Calculated properties

- AlH₃F(a) + RuF₄(a) → RuHF₄(a) + AlH₂F(a) on a Ru(0001) surface: harmonic transition-state theory on r²SCAN+rVV10//rev-vdW-DF2 (remark: the same calculation in rev-vdW-DF2 missed its lab check on barriers; only an estimate, as no saddle converged) log10 of the forward rate coefficient in s⁻¹ per surface site at 200 °C, for unit coverages of the reactants -7.4, log10 of the forward rate coefficient in s⁻¹ per surface site at 300 °C, for unit coverages of the reactants -4.0, log10 of the forward rate coefficient in s⁻¹ per surface site at 400 °C, for unit coverages of the reactants -1.6, log10(k_rev/s⁻¹) at 300 °C, per site at unit coverages 0.6
- 4H-SiC (P63mc), interstitial C, net spin 0 μB at charge +2 and 1 μB at charge +1: r²SCAN (remark: such values missed their lab check) relaxation energy in charge state +2, from the equilibrium geometry of charge state +1 0.48 eV, HR factor, q = +2, starting at the q = +1 geometry 7.5, ħω_eff, charge state q = +2, along the +2/+1 configuration coordinate 58 meV, relaxation energy in charge state +1, from the equilibrium geometry of charge state +2 0.46 eV, HR factor, q = +1, starting at the q = +2 geometry 6.9, ħω_eff, charge state q = +1, along the +2/+1 configuration coordinate 60 meV
- amorphous InGaZnO4 of low density (4.75 g/cm³), O atom (bonded to 2 Ga and 1 Zn at 1.81 to 2.00 Å), defect-free, quenched sample 8: HSE06 on r²SCAN geometries (remark: such values missed their lab check; a learned potential made the glass) ¹⁷O quadrupolar coupling constant C_Q 5.08 MHz
- a free-standing (001) film of 6 cation layers cut from tetragonal (P42/nmc) HfO2, indexed on a 3.6 × 3.6 × 5.2 Å cell, with 1 × (3 O replaced by 2 N) on each face per 25 Å² cell: r²SCAN+rVV10 (remark: not checked against measurements; the film left that phase as it relaxed, and what it became depends on the search) mean cation–N bond length for 4-coordinate N at the surface 2.17 angstrom, avg. Bader charge of surface N (CN = 4) -1.72 e, mean cation–O bond length for 2-coordinate O at the surface 2.01 angstrom, avg. Bader charge of surface O (CN = 2) -1.28 e